Computed values

Q: What does HSE06 on r2SCAN geometries give for an O atom (bonded to 3 Ga and 1 Zn at 1.86 to 2.10 Å) in amorphous Ga-Zn oxide (Ga:Zn = 5:1) (defect-free, quenched sample 8) (remark: such values missed their lab check; a learned potential made the glass)?
A: The ¹⁷O quadrupolar coupling constant C_Q is -3.56 MHz.

Task: estimate the LAK on r2SCAN geometries result for an O atom (bonded to 3 Ga; 2.55 Å from the defect) at interstitial H (charge +1; as a hydroxyl; nearest metals Ga at 2.4 Å, Ga at 2.5 Å, Ga at 2.6 Å, Ga at 3.0 Å and Ga at 3.4 Å) in amorphous In-Ga-O with In:Ga = 1:5 (remark: such values missed their lab check; a learned potential made the glass).
Answer: ¹⁷O quadrupolar coupling constant C_Q 3.42 MHz

Task: estimate the HSE06 on r2SCAN geometries result for an O atom (bonded to 3 In and 1 Zn; 3.29 Å from the defect) at an O vacancy holding one H (charge +1; as H on metal; the missing O was bonded to 2 In and 2 Zn; nearest metals Zn at 1.9 Å, In at 2.2 Å, In at 2.3 Å, Zn at 2.7 Å and In at 3.8 Å) in amorphous In-Zn-O with In:Zn = 5:1 (remark: such values missed their lab check; a learned potential made the glass; the sign means little, as η is near 1).
Answer: ¹⁷O quadrupolar coupling constant C_Q -2.98 MHz

Task: estimate the HSE06 on r2SCAN geometries result for an O atom (bonded to 4 In; 3.17 Å from the defect) at an O vacancy (charge +2; the missing O was bonded to 2 In and 1 Ga; nearest metals Ga at 2.1 Å, In at 2.2 Å, In at 2.3 Å, In at 3.2 Å and Zn at 3.3 Å) in a-In–Ga–Zn–O with cation ratio In:Ga:Zn = 3:1:1 (remark: such values missed their lab check; a learned potential made the glass; includes a lasting rearrangement of the glass).
Answer: ¹⁷O quadrupolar coupling constant C_Q 1.61 MHz

Q: What does r2SCAN give for an O atom (bonded to 1 In, 1 Ga and 2 Zn; 2.56 Å from the defect) at two interstitial H from a split H2 (charge 0; as one H on metal and a hydroxyl; the metals nearest to either H are In at 1.9 Å, Zn at 2.4 Å, Zn at 2.4 Å, Zn at 2.5 Å and Zn at 2.5 Å) in a-In–Ga–Zn–O with cation ratio In:Ga:Zn = 2:1:2 (remark: such values missed their lab check; a learned potential made the glass)?
A: The ¹⁷O quadrupolar coupling constant C_Q is 3.43 MHz and the electric-field-gradient (EFG) asymmetry η is 0.70.

Q: What does HSE06 on r2SCAN geometries give for an O atom (bonded to 3 In and 1 Zn; 3.02 Å from the defect) at an O vacancy holding one H (charge +1; as H on metal; the missing O was bonded to 3 In and 1 Zn; nearest metals In at 2.2 Å, In at 2.3 Å, Zn at 2.7 Å, In at 2.7 Å and Zn at 3.6 Å) in amorphous In-Ga-Zn oxide (In:Ga:Zn = 10:1:1) (remark: such values missed their lab check; a learned potential made the glass)?
A: The ¹⁷O quadrupolar coupling constant C_Q is -3.09 MHz.

Q: What does HSE06 on r2SCAN geometries give for an O atom (bonded to 4 In; 3.89 Å from the defect) at an O vacancy holding two H (charge +2; as one H on metal and a hydroxyl; the missing O was bonded to 2 In and 2 Zn; nearest metals Zn at 2.2 Å, In at 2.2 Å, Zn at 2.3 Å, In at 2.6 Å and In at 2.9 Å) in amorphous In-Zn-O with In:Zn = 2:1 (remark: such values missed their lab check; a learned potential made the glass; includes a lasting rearrangement of the glass; the sign means little, as η is near 1)?
A: The ¹⁷O quadrupolar coupling constant C_Q is 1.26 MHz.

Task: estimate the LAK on r2SCAN geometries result for an O atom (bonded to 2 Ga and 2 Zn; 2.79 Å from the defect) at an O vacancy holding two H (charge 0; as two H on metals; the missing O was bonded to 2 Ga and 1 Zn; nearest metals Ga at 1.8 Å, Ga at 2.1 Å, Zn at 2.1 Å, Ga at 3.5 Å and Zn at 3.7 Å) in amorphous Ga-Zn-O with Ga:Zn = 1:1 (remark: such values missed their lab check; a learned potential made the glass).
Answer: ¹⁷O quadrupolar coupling constant C_Q -4.20 MHz

Q: What does HSE06 on r2SCAN geometries give for an O atom (bonded to 2 In and 2 Zn; to 2 In and 3 Zn without the defect; 2.99 Å from the defect) at interstitial H (charge -1; as a hydroxyl; nearest metals Zn at 2.4 Å, Zn at 2.5 Å, In at 2.9 Å, Zn at 3.0 Å and In at 3.1 Å) in amorphous In-Zn oxide (In:Zn = 1:2) (remark: such values missed their lab check; a learned potential made the glass; it may ionize in a larger cell; metals trap two of the electrons, and in HSE06 such forms are almost never as stable as charge +1; includes a lasting rearrangement of the glass)?
A: The ¹⁷O quadrupolar coupling constant C_Q is 3.30 MHz.

Task: estimate the LAK on r2SCAN geometries result for an O atom (bonded to 1 In, 1 Ga and 1 Zn; 3.04 Å from the defect) at an O vacancy holding one H (charge -1; as H on metal; the missing O was bonded to 2 In and 2 Zn; nearest metals Zn at 1.5 Å, In at 1.7 Å, Zn at 2.1 Å, In at 2.5 Å and In at 3.5 Å) in amorphous In-Ga-Zn oxide (In:Ga:Zn = 2:1:3) (remark: such values missed their lab check; a learned potential made the glass; it may ionize in a larger cell; metals trap two of the electrons, and in HSE06 such forms are almost never as stable as charge +1; the sign means little, as η is near 1).
Answer: ¹⁷O quadrupolar coupling constant C_Q 4.43 MHz

Task: estimate the r2SCAN result for an O atom (bonded to 3 Ga; 3.80 Å from the defect) at interstitial H (charge +1; as a hydroxyl; nearest metals Ga at 2.4 Å, Ga at 2.5 Å, Ga at 2.8 Å, Ga at 3.0 Å and Ga at 3.1 Å) in amorphous Ga2O3 (remark: such values missed their lab check; a learned potential made the glass; includes a lasting rearrangement of the glass).
Answer: ¹⁷O quadrupolar coupling constant C_Q 5.61 MHz and electric-field-gradient (EFG) asymmetry η 0.54

Task: estimate the r2SCAN result for an O atom (bonded to 4 Zn at 1.94 to 2.13 Å) in amorphous In-Zn oxide (In:Zn = 1:3) (defect-free, quenched sample 5) (remark: such values missed their lab check; a learned potential made the glass).
Answer: ¹⁷O quadrupolar coupling constant C_Q 1.09 MHz and electric-field-gradient (EFG) asymmetry η 0.70

Task: estimate the HSE06 on r2SCAN geometries result for an O atom (bonded to 1 Ga and 3 Zn at 1.90 to 2.36 Å) in amorphous Ga-Zn-O with Ga:Zn = 1:5 (quenched structure 4, no defects) (remark: such values missed their lab check; a learned potential made the glass).
Answer: ¹⁷O quadrupolar coupling constant C_Q -2.90 MHz

Q: What does r2SCAN give for an O atom (bonded to 2 Ga and 1 Zn at 1.84 to 1.93 Å) in amorphous Ga-Zn-O with Ga:Zn = 2:1 (quenched structure 5, no defects) (remark: such values missed their lab check; a learned potential made the glass)?
A: The ¹⁷O quadrupolar coupling constant C_Q is 4.38 MHz and the electric-field-gradient (EFG) asymmetry η is 0.53.

Task: estimate the LAK on r2SCAN geometries result for an O atom (bonded to 3 In and 1 Ga; 3.08 Å from the defect) at interstitial H (charge -1; as a hydroxyl; nearest metals Ga at 2.3 Å, In at 2.3 Å, In at 2.6 Å, In at 2.9 Å and Ga at 2.9 Å) in a-In–Ga–Zn–O with cation ratio In:Ga:Zn = 3:2:1 (remark: such values missed their lab check; a learned potential made the glass; it may ionize in a larger cell; metals trap two of the electrons, and in HSE06 such forms are almost never as stable as charge +1).
Answer: ¹⁷O quadrupolar coupling constant C_Q 2.74 MHz

Q: What does r2SCAN give for an O atom (bonded to 1 In and 2 Ga; 3.44 Å from the defect) at interstitial H (charge -1; as a hydroxyl; nearest metals Ga at 2.4 Å, In at 2.7 Å, Ga at 3.0 Å, Ga at 3.3 Å and Ga at 3.4 Å) in amorphous In-Ga-Zn oxide (In:Ga:Zn = 1:4:1) (remark: such values missed their lab check; a learned potential made the glass; metals trap two of the electrons, and in HSE06 such forms are almost never as stable as charge +1; includes a lasting rearrangement of the glass)?
A: The ¹⁷O quadrupolar coupling constant C_Q is 6.67 MHz and the electric-field-gradient (EFG) asymmetry η is 0.12.